Simulation summary

Task: estimate the DD-PBE0 on HSE06 geometries result for W_Ga in monoclinic GaInO₄Zn (P2/m, #10) (Ga and Zn ordered in rows, charge +2, spin 1/2, about Cs symmetry, nucleus: In with 6 O at 2.12 to 2.29 Å, 3.69 Å from the atom with the most spin, mean of 2 alike) (remark: sensitive to the k-mesh; the sign means little, as η is near 1).
Answer: quadrupolar coupling constant C_Q of ¹¹⁵In 171 MHz

Task: estimate the r2SCAN+rVV10 result for the reaction O-H* + FeCp2 → O-Fe(C5H5)* + CpH (first ligand exchange) on α-cristobalite SiO2(101) with 4.9 single silanols per nm² (1.63 nm² cell) (remark: a structure isn't fully relaxed; its electronic state is in doubt).
Answer: zero-point correction to E_a from the adsorbed state -0.19 eV and ZPE(TS) − ZPE(separated reactants) -0.17 eV

Q: What does CCSD(T)//ωB97X-D3(BJ) give for the gas-phase dissociation LaCl2(OSiMe3) → LaCl(OSiMe3) + Cl (remark: not checked against measurements)?
A: The BDE(0 K) is 5.24 eV.

Task: estimate the DFT-r2SCAN result for cleavage on the (10-11) plane of AlN (P63mc) (wurtzite structure, cut between atomic planes 0.39 Å apart, with Al outermost on both sides).
Answer: unrelaxed separation energy at an opening displacement of 0.15 Å 0.237 J/m^2, unrelaxed separation energy at an opening displacement of 0.3 Å 0.811 J/m^2, unrelaxed separation energy at an opening displacement of 0.45 Å 1.566 J/m^2, unrelaxed separation energy at an opening displacement of 0.6 Å 2.398 J/m^2, unrelaxed separation energy at an opening displacement of 0.8 Å 3.516 J/m^2 and unrelaxed separation energy at an opening displacement of 1.05 Å 4.804 J/m^2

Task: estimate the ωB97M-V/C-PCM//B3LYP-D4 result for the oxidation of the Si–H bond in the silicon cluster model Si(SiH₃)F₂–H by ClO⁻ in aqueous solution (3 further explicit waters, etchant at 1 mol/L, multistep oxidation) (remark: this method missed its lab check; no saddle was found, so a constrained structure stands in for it).
Answer: G_rel of the 1st TS (forming Si–O bond, 25 °C, zero at separated reactants) 29.8 kJ mol⁻¹

Q: What does r2SCAN+rVV10//rev-vdW-DF2 give for the dissociation of Al(C₂H₅)₃* into Al(C₂H₅)₂* and C₂H₅* on the Al-terminated RuAl(100) slab precovered by CO at 7.4 per nm² (1.07 nm² cell) (remark: the same calculation in rev-vdW-DF2 missed its lab check on clean surfaces' barriers; the barrier may be too high, as the path starts above the reactants' lowest state; the surface itself rearranges; the layer rearranges into a higher form than its reference, and a lower one may exist; an earlier saddle may be higher; it binds differently on the clean surface)?
A: The change in transition-state energy from the clean surface, with both energies relative to the gas is 0.10 eV.

Task: estimate the DFT-r2SCAN result for diffusion of the pair of substitutional Ru and a vacancy on Al sites along the Σ5 (310)[001] symmetric tilt grain boundary in CsCl-type IrAl (remark: not checked against measurements; a path might leave an antisite behind; not relaxed in its magnetic state).
Answer: migration energy barrier in the [1-30] direction 4.93 eV, minimum migration barrier over directions, relative to the bulk value -2.80 eV and migration barrier in the easiest direction minus the bulk's, plus the segregation energy -3.72 eV

Task: estimate the HSE06 ΔSCF on r2SCAN+rVV10 geometries result for a surface Hf atom (bonded to 5 O, and to O of the adsorbate; 0.9 Å below the adsorbate-free surface's top heavy atom) beside intact adsorbed hexafluoroacetylacetone (enol) on clean (001)-oriented monoclinic HfO₂ surface (coverage 0.95 per nm²) (remark: its lab check passed, but had no case like this; the surface is metastable, as it has a lower form; at best metastable, as a reacted form is lower; a bond of the surface opens; less sure for a transition metal in a compound).
Answer: Hf 4f7/2 CLS relative to the substrate component 0.15 eV